With r²SCAN, we obtain for ordered MgSn₀.₅Si₀.₅P₂ (I-4) an isotropic average of the static dielectric tensor of 10.5, an average polar phonon energy of 48 meV and an average phonon energy ⟨ħω⟩ of 33 meV.
With r²SCAN, we obtain for AlN an isotropic average of the static dielectric tensor of 8.1, an average polar phonon energy of 114 meV and an average phonon energy ⟨ħω⟩ of 66 meV. When it is measured, the static permittivity is 8.9 (at 1 GHz).
With r²SCAN, we obtain for ordered Hf₀.₇₅Zr₀.₂₅O₂ (P1) an isotropic average of the static dielectric tensor of 21.9, an average polar phonon energy of 77 meV and an average phonon energy ⟨ħω⟩ of 46 meV.
With r²SCAN, we obtain for Ag₂MgSnS₄ (I-4) an isotropic average of the static dielectric tensor of 8.5, an average polar phonon energy of 34 meV and an average phonon energy ⟨ħω⟩ of 23 meV.
With r²SCAN, we obtain for Li₆WN₄ (P4₂/nmc) an isotropic average of the static dielectric tensor of 8.9, an average polar phonon energy of 84 meV and an average phonon energy ⟨ħω⟩ of 55 meV.
Calculations on beta-Lu₂Si₂O₇ with r²SCAN yield an isotropic average of the static dielectric tensor of 8.7, an average polar phonon energy of 71 meV and an average phonon energy ⟨ħω⟩ of 55 meV.
With r²SCAN, we obtain for AgInS₂ (R-3m) an isotropic average of the static dielectric tensor of 25.3, an average polar phonon energy of 28 meV and an average phonon energy ⟨ħω⟩ of 18 meV.
With r²SCAN, we obtain for BaSrMgTeO₆ (F-43m) an isotropic average of the static dielectric tensor of 17.3, an average polar phonon energy of 55 meV and an average phonon energy ⟨ħω⟩ of 41 meV.
With r²SCAN, we obtain for AgIn3P2Se2 (P-4m2) an isotropic average of the static dielectric tensor of 12.0, an average polar phonon energy of 31 meV and an average phonon energy ⟨ħω⟩ of 20 meV.
Calculations on 1:2 ordered perovskite Ba₃MgNb₂O₉ with r²SCAN yield an isotropic average of the static dielectric tensor of 38.5, an average polar phonon energy of 71 meV and an average phonon energy ⟨ħω⟩ of 39 meV. Measurements on it find a static permittivity of 32 (perovskite, ceramic, at about 10 GHz).
Calculations on IrSb3 (Im-3) with r²SCAN yield an isotropic average of the static dielectric tensor of 25.2, an average polar phonon energy of 21 meV and an average phonon energy ⟨ħω⟩ of 18 meV.
With r²SCAN, we obtain for SrMg₂(PO₄)₂ (P-3) an isotropic average of the static dielectric tensor of 6.7, an average polar phonon energy of 48 meV and an average phonon energy ⟨ħω⟩ of 59 meV.